Task: estimate the HSE06 hybrid DFT result for Ge_Hf point defect close to the interface of amorphous HfO2 on amorphous SiO2 (within a-HfO2, 0.1 Å beyond interface 2, first shell of 7 O) (remark: one site in one model; a metastable level; includes a wider rearrangement of the stack; not converged with the cell's size; this method missed its lab check; includes rebonding).
Answer: energy of the vertical -1 → -2 charge transition level measured from the valence band edge of amorphous HfO2 4.93 eV, energy gained by relaxing the defect in charge state -2 from the geometry of charge state -1 2.35 eV, energy of the vertical -2 → -1 charge transition level measured from the valence band edge of amorphous HfO2 0.90 eV, energy gained by relaxing the defect in charge state -1 from the geometry of charge state -2 1.69 eV and mass-weighted distortion ΔQ (-1/-2) 23.6 amu^½ Å